Computed values

Na2LaCO7P [P21/m, no. 11] by r²SCAN+SOC => valence spin splitting 0.00 meV, valence spin splitting coefficient α 0.00 eV Å, conduction spin splitting 0.00 meV, conduction spin splitting coefficient α 0.00 eV Å
PdFr2Te2 [Immm, no. 71] by r²SCAN+SOC => valence spin splitting 0.00 meV, valence spin splitting coefficient α 0.00 eV Å, conduction spin splitting 0.00 meV, conduction spin splitting coefficient α 0.00 eV Å
SrGeO3 [P212121] by r²SCAN+SOC => valence spin splitting 0.00 meV, conduction spin splitting 0.00 meV
AgPdSbO4 [Imma] by r²SCAN+SOC => valence spin splitting 0.00 meV, valence spin splitting coefficient α 0.00 eV Å, conduction spin splitting 0.00 meV, conduction spin splitting coefficient α 0.00 eV Å
C16H11NOS2 [P-1, no. 2] by r²SCAN+SOC => valence spin splitting 0.00 meV, valence spin splitting coefficient α 0.00 eV Å, conduction spin splitting 0.00 meV, conduction spin splitting coefficient α 0.00 eV Å
C14H18Br2N2Pd [P-1, no. 2] by r²SCAN+SOC => valence spin splitting 0.00 meV, valence spin splitting coefficient α 0.00 eV Å, conduction spin splitting 0.00 meV, conduction spin splitting coefficient α 0.00 eV Å
AgTl2NaF6 [R3, no. 146] by r²SCAN+SOC => valence spin splitting 86 meV, conduction spin splitting 0.00 meV, conduction spin splitting coefficient α 0.06 eV Å
spinel cadmium aluminum sulfide by r²SCAN+SOC => valence spin splitting 0.00 meV, valence spin splitting coefficient α 0.00 eV Å, conduction spin splitting 0.00 meV, conduction spin splitting coefficient α 0.00 eV Å